| Crystal | Space group | Case | Theory | Theoretical band gap [eV] | lab value |
|---|---|---|---|---|---|
| TiZrSr2O6 | Pmm2 | at a pressure of 4 GPa | GGA-PBEsol | 2.46 | - |
| gallium nitride | P63/mmc | - | GW (G0W0 from PBE) | 2.40 | GaN (P63mc): band gap = 3.39 eV (bulk) |
| AlSc2LuN4 | I4/mmm | at a pressure of 6 GPa | r2SCAN+D3(BJ)-ATM | 0.57 | - |
| HfWSe5 | Pmn21 | at 2.5 GPa | GGA-PBEsol | 0.00 | - |
| boron nitride | Fmm2 | - | DFT-LDA | 3.21 | BN (hexagonal, P63/mmc): band gap = 6.0 eV |
| Be5Hf | P6/mmm | +4.5% shear strain between [1-100] and [0001] | r²SCAN | 0.00 | - |
| Cr2OSI2 | Pmm2 | at a pressure of 1 GPa | B3LYP | 1.90 | - |
| Zn2CdO3 | P63mc | - | PBE0@PBE | 2.32 | - |